At the PBE+D3(BJ) level, the (001) surface of CsI3 (Pnma) (5.0 Å film) (remark: doubtful: it includes the strain energy of another functional's geometry) shows a surface formation energy of 0.17 J m-2.

At the HSE06@PBE level, LiAgBi2I8 (C2/m, no. 12) shows a theoretical VBM–CBM gap of 1.89 eV.